Calculated properties

Within r2SCAN+U+rVV10, clinopyroxene CaFeSi$_{2}$O$_{6}$ is found to have a net magnetization of 0.0 Bohr magnetons per atom.

Within r2SCAN+rVV10, DySbTe$_{3}$ (space group R3m, no. 160) (remark: 4f moments left out) is found to have a net magnetization of 0.0 Bohr magnetons per atom.

Ti$_{3}$O$_{5}$ (space group C2/m, no. 12) was studied in DFT-r2SCAN, where its net magnetization equals 0.0 Bohr magnetons per atom.

Within DFT-r2SCAN, Nd$_{2}$O$_{2}$(O$_{2}$) (space group C2/m, no. 12) (remark: 4f moments left out) is found to have a net magnetization of 0.0 Bohr magnetons per atom.

CaAuIn$_{2}$ (space group Cmcm, no. 63) was studied in optB86b-vdW, where its net magnetization equals 0.0 Bohr magnetons per atom.

Ca$_{2}$Co$_{3}$As$_{4}$ (space group P$\bar{4}$m2, no. 115) was studied in r2SCAN+rVV10, where its net magnetization equals 0.3 Bohr magnetons per atom.

La$_{4}$SnTe$_{3}$ (space group P2/c, no. 13) was studied in DFT-r2SCAN, where its net magnetization equals 0.0 Bohr magnetons per atom.

Within DFT-r2SCAN, Gd$_{2}$Cl$_{3}$ (space group C2/m, no. 12) is found to have a net magnetization of 0.0 Bohr magnetons per atom.

Ti2Ge3Si (space group Pmma) was studied in DFT-r2SCAN, where its net magnetization equals 0.0 Bohr magnetons per atom.

Cs4HfO4 (space group P21/c) was studied in DFT-r2SCAN, where its net magnetization equals 0.0 Bohr magnetons per atom.

Within r2SCAN+rVV10, YBi2O4I (space group P4/mmm) is found to have a net magnetization of 0.0 Bohr magnetons per atom.

Within DFT-r2SCAN, Ba$_{2}$SrB$_{18}$ (space group P4/mmm, no. 123) is found to have a net magnetization of 0.0 Bohr magnetons per atom.

Within DFT-r2SCAN, BaSe2S (space group P21) is found to have a net magnetization of 0.0 Bohr magnetons per atom.

Within DFT-r2SCAN, ZrTi$_{2}$Fe$_{9}$ (space group R$\bar{3}$m, no. 166) is found to have a net magnetization of 1.5 Bohr magnetons per atom.

AgGa2AsSe2 (space group I-4m2) was studied in DFT-r2SCAN, where its net magnetization equals 0.0 Bohr magnetons per atom.

Within r2SCAN+U, Mg$_{30}$ZnNiO$_{32}$ (space group P4/mmm, no. 123) (remark: the magnetic order is undecided) is found to have a net magnetization of 0.0 Bohr magnetons per atom.

Within rev-vdW-DF2, ErAsTe (space group Pnma, no. 62) (remark: 4f moments left out) is found to have a net magnetization of 0.0 Bohr magnetons per atom.

In$_{6}$WO$_{12}$ (space group R$\bar{3}$, no. 148) was studied in r2SCAN+rVV10, where its net magnetization equals 0.0 Bohr magnetons per atom.

paraelectric Sn$_{2}$P$_{2}$S$_{6}$ was studied in r2SCAN+rVV10, where its net magnetization equals 0.0 Bohr magnetons per atom.

Within r2SCAN+U, MgFe(CO$_{3}$)$_{2}$ (space group R$\bar{3}$, no. 148) (remark: the magnetic order is undecided) is found to have a net magnetization of 0.0 Bohr magnetons per atom.

NaB6 (space group Pm-3m) was studied in DFT-r2SCAN, where its net magnetization equals 0.0 Bohr magnetons per atom.

Within DFT-r2SCAN, Nd$_{3}$AgSiS$_{7}$ (space group P6$_{3}$, no. 173) (remark: 4f moments left out) is found to have a net magnetization of 0.0 Bohr magnetons per atom.

Hf$_{3}$SiO (space group Cmcm, no. 63) was studied in DFT-r2SCAN, where its net magnetization equals 0.0 Bohr magnetons per atom.

Within DFT-HSE06, rock-salt CaO (space group Fm$\bar{3}$m, no. 225) is found to have a net magnetization of 0.0 Bohr magnetons per atom.